Relaxed structures from a DFT study of the aqueous cleavage of the Zr-O bond of Zr(OH)3-OZr(OH)3 (a cluster model of ZrO2) by H2O2 (keeping its O-O bond); 3 further explicit waters

They can include metastable forms and fragments. Learned potentials proposed many of the starting structures.

An intermediate (14 H, 12 O and 2 Zr atoms, singlet), relaxed in B3LYP-D4 in a continuum of water:
28
pbc="F F F"
O 1.971 0.536 -1.379
Zr -0.161 1.216 -1.933
O -2.02 -1.054 1.752
O -0.576 -1.037 -2.006
O -0.463 0.73 0.167
Zr 0.327 -0.717 1.593
O 0.123 -2.243 0.155
O 0.521 0.967 -3.817
O -0.469 0.941 3.061
O 2.285 -0.652 0.913
O 2.027 0.398 1.924
O 0.383 -1.939 3.203
O -2.084 1.611 -2.331
O 0.359 3.118 -1.564
H 2.496 0.093 -2.062
H -2.296 -1.935 2.052
H -0.234 -1.52 -2.772
H -0.318 -1.572 -1.172
H -0.963 1.444 0.592
H 0.17 1.302 3.696
H 2.158 0.061 -0.502
H 0.944 -2.687 -0.101
H 0.059 -1.799 4.102
H 1.195 3.511 -1.279
H -1.264 0.723 3.575
H -2.81 1.048 -2.63
H -2.522 -0.881 0.939
H 1.16 0.336 -4.174

An intermediate (14 H, 12 O and 2 Zr atoms, singlet), relaxed in B3LYP-D4 in a continuum of water:
28
pbc="F F F"
O 0.336 2.967 -1.98
Zr 0.68 0.994 -1.666
O 2.672 1.114 -2.044
O 0.042 0.918 -3.962
O 0.663 0.84 0.306
Zr -0.204 -0.322 1.665
O -1.187 -1.93 3.117
O 0.563 -1.079 -1.998
O -2.145 -0.03 0.925
O 0.822 -2.062 1.068
O -0.335 -2.069 0.174
O -0.628 1.052 3.12
O -1.669 0.809 -1.501
O 1.714 -0.471 2.998
H -0.23 3.44 -2.604
H 3.279 0.363 -1.985
H 0.225 1.712 -4.489
H 0.34 0.166 -4.498
H 0.033 -1.737 -0.734
H -2.668 0.638 1.392
H -0.626 -2.656 3.435
H -1.667 -1.602 3.895
H -0.209 1.153 3.985
H 1.744 -0.121 3.902
H -2.091 0.215 -2.14
H -1.935 0.472 -0.581
H 2.272 -1.264 2.99
H 0.208 -1.509 -2.788

An intermediate (14 H, 12 O and 2 Zr atoms, singlet), relaxed in B3LYP-D4 in a continuum of water:
28
pbc="F F F"
O 0.556 2.87 -1.867
Zr 0.862 0.883 -1.634
O 2.836 0.975 -2.105
O 0.136 0.89 -3.894
O 0.927 0.657 0.331
Zr 0.139 -0.582 1.668
O -1.044 -2.04 3.114
O 0.722 -1.189 -2.005
O -1.86 -0.225 1.033
O 1.177 -2.276 1.009
O -0.027 -2.238 0.166
O 1.514 -0.517 3.212
O -1.477 0.723 -1.352
O -0.502 1.194 3.047
H 0.008 3.396 -2.465
H 3.428 0.21 -2.094
H -0.289 0.104 -4.272
H -0.389 1.649 -4.195
H 0.295 -1.877 -0.762
H -2.451 0.33 1.56
H -0.682 -2.227 3.995
H -1.998 -1.909 3.233
H 2.178 -1.22 3.246
H 0.206 1.565 3.599
H -1.947 0.171 -1.995
H -1.708 0.351 -0.431
H -0.967 1.949 2.65
H 0.359 -1.616 -2.793

An intermediate (14 H, 12 O and 2 Zr atoms, singlet), relaxed in B3LYP-D4 in a continuum of water:
28
pbc="F F F"
O 1.878 0.701 -1.143
Zr -0.079 0.572 -1.983
O -2.158 -1.06 2.175
O -0.37 -1.462 -1.948
O -0.603 0.503 0.152
Zr 0.113 -0.501 1.945
O -0.233 -2.285 0.509
O 0.745 0.657 -3.822
O -0.616 0.869 3.271
O 2.106 -0.44 1.014
O 1.868 0.602 2.023
O 0.615 -1.983 3.223
O -1.923 1.203 -2.494
O 0.178 2.897 -1.65
H 2.656 0.689 -1.717
H -2.575 -0.827 3.02
H -0.038 -2.042 -2.647
H -0.269 -2.043 -0.475
H -1.407 1.017 0.324
H 0.845 3.16 -0.995
H 2.068 0.073 0.057
H 0.391 -3.021 0.595
H 0.618 -2.939 3.084
H -0.611 3.43 -1.462
H -0.067 1.621 3.535
H -2.379 2.054 -2.473
H -2.408 -1.981 1.993
H 1.659 0.537 -4.111

An intermediate (14 H, 12 O and 2 Zr atoms, singlet), relaxed in B3LYP-D4 in a continuum of water:
28
pbc="F F F"
O -1.39 -0.349 -1.483
Zr 0.35 1.238 -1.641
O 0.571 0.566 -3.536
O 1.688 2.747 -1.863
O 1.397 -0.056 -0.565
Zr 1.231 -1.243 1.002
O 2.103 -2.942 0.371
O -0.571 2.093 0.045
O -0.761 -1.856 0.566
O -1.533 -0.016 2.222
O -0.204 0.463 1.93
O 2.714 -0.519 2.166
O -1.435 2.41 -2.655
O 0.562 -2.207 3.067
H -1.234 -0.989 -0.72
H -0.041 0.438 -4.272
H 1.925 3.351 -1.146
H -1.548 -0.823 1.626
H -0.374 1.183 1.19
H -1.053 -2.775 0.641
H -2.279 0.015 -1.354
H 1.76 -3.541 -0.306
H 2.825 -0.44 3.122
H -0.367 -2.052 3.306
H -1.761 2.08 -3.508
H -2.224 2.64 -2.138
H 1.08 -1.956 3.849
H -1.428 2.539 0.082

An intermediate (14 H, 12 O and 2 Zr atoms, singlet), relaxed in B3LYP-D4 in a continuum of water:
28
pbc="F F F"
O -1.06 -1.632 1.26
Zr 0.611 -0.582 1.775
O 1.952 -2.05 1.624
O -0.534 1.39 1.795
O 0.885 0.141 -0.24
Zr -0.365 0.657 -1.995
O -1.749 0.78 -3.428
O -1.436 1.727 -0.55
O 0.418 -1.116 -2.814
O -1.642 -2.341 -1.83
O -1.828 -1.094 -1.126
O 0.95 2.02 -2.649
O 0.391 -0.487 3.761
O 2.43 0.869 2.107
H -1.793 -1.817 1.864
H 2.915 -2.102 1.686
H -1.216 1.494 2.476
H -2.566 0.346 -3.704
H -2.396 1.827 -0.62
H 1.232 -1.472 -2.43
H 2.46 1.34 2.956
H -0.79 -2.119 -2.322
H 2.575 1.544 1.424
H 1.787 -0.049 -0.542
H 0.123 0.215 4.368
H 1.174 2.247 -3.562
H -1.559 -1.324 -0.166
H -0.97 1.587 0.884

An intermediate (14 H, 12 O and 2 Zr atoms, singlet), relaxed in B3LYP-D4 in a continuum of water:
28
pbc="F F F"
O -1.059 -1.622 1.282
Zr 0.625 -0.579 1.772
O 1.956 -2.054 1.622
O -0.522 1.395 1.78
O 0.891 0.129 -0.247
Zr -0.391 0.619 -1.987
O -1.693 0.799 -3.456
O -1.506 1.652 -0.548
O 0.391 -1.158 -2.801
O -1.648 -2.389 -1.788
O -1.846 -1.131 -1.108
O 0.977 1.99 -2.537
O 0.429 -0.461 3.759
O 2.448 0.873 2.072
H -1.783 -1.799 1.9
H 2.917 -2.136 1.682
H -1.188 1.507 2.474
H -2.423 0.654 -4.066
H -2.473 1.614 -0.568
H 1.211 -1.501 -2.416
H 2.507 1.332 2.925
H -0.801 -2.165 -2.289
H 2.576 1.556 1.392
H 1.795 -0.048 -0.552
H 0.187 0.256 4.359
H 0.982 2.451 -3.387
H -1.573 -1.342 -0.143
H -0.985 1.56 0.876

The products' complex (14 H, 12 O and 2 Zr atoms, singlet), relaxed in B3LYP-D4 in a continuum of water:
28
pbc="F F F"
O -0.045 -2.256 0.283
Zr 1.221 -1.98 -1.6
O 2.762 -2.873 -0.695
O 1.797 -0.109 -0.484
O -0.472 -0.559 -2.133
Zr -1.007 1.599 1.538
O -0.696 -0.392 1.936
O 0.137 -3.524 -2.287
O -2.89 1.776 2.261
O 0.233 1.894 -0.158
O -1.1 1.338 -0.527
O 0.325 2.346 2.857
O 2.14 -1.506 -3.303
O -1.504 3.87 0.972
H -0.301 -1.506 0.923
H 2.892 -3.197 0.206
H 2.303 -0.232 0.333
H 1.188 0.705 -0.341
H -1.271 -0.964 -2.504
H -3.575 2.435 2.089
H -0.814 -2.842 0.218
H -0.428 -0.682 2.821
H 1.197 2.728 2.691
H -1.916 4.409 1.666
H -0.761 4.398 0.637
H 1.888 -0.997 -4.085
H -0.775 0.172 -1.489
H -0.529 -4.052 -1.828

The products' complex (14 H, 12 O and 2 Zr atoms, singlet), relaxed in B3LYP-D4 in a continuum of water:
28
pbc="F F F"
O -1.535 -2.591 -2.875
Zr -0.719 -2.461 -1.049
O -1.876 -0.522 -0.891
O -0.164 -1.822 1.042
O -2.031 -3.638 -0.092
Zr 0.856 1.955 1.127
O 0.779 -3.767 -1.296
O 0.339 4.182 0.469
O -0.439 2.162 2.663
O 0.657 1.556 -0.921
O -0.686 1.647 -0.283
O 1.482 0.062 1.638
O 0.895 -0.941 -1.53
O 2.617 2.888 1.472
H -2.269 -2.095 -3.263
H -1.404 0.349 -0.617
H 0.486 -1.072 1.28
H -0.801 -1.9 1.767
H -0.597 4.377 0.297
H -1.404 2.182 2.618
H 2.989 3.71 1.126
H 1.675 -3.627 -1.633
H 2.371 -0.233 1.388
H -2.08 -3.842 0.852
H -2.443 -0.304 -1.646
H 1.816 -1.205 -1.387
H 0.825 0.048 -1.288
H 0.662 4.902 1.033

The reactants' complex (14 H, 12 O and 2 Zr atoms, singlet), relaxed in B3LYP-D4 in a continuum of water:
28
pbc="F F F"
O -1.034 1.275 -3.364
Zr -1.125 0.286 -1.63
O 1.178 0.411 -1.828
O -3.101 0.296 -1.359
O -0.625 -0.261 0.403
Zr 0.901 0.201 1.884
O 2.358 0.139 0.486
O 0.341 -1.691 2.496
O 1.921 0.592 3.519
O -1.268 -3.092 0.096
O 0.045 -3.494 0.549
O -0.115 2.003 1.858
O -0.959 -1.686 -2.161
O -0.876 2.318 -0.608
H -0.374 1.807 -3.827
H 1.718 0.331 -0.983
H -3.806 0.905 -1.614
H 3.269 0.435 0.626
H -0.573 2.302 0.359
H 2.182 0.712 4.438
H -1.035 -1.13 0.574
H -1.089 -2.665 -0.795
H 0.696 -2.031 3.33
H 0.206 -2.856 1.308
H -0.251 -2.021 -2.73
H 0.24 2.751 2.361
H 1.543 1.156 -2.328
H -0.365 3.005 -1.061
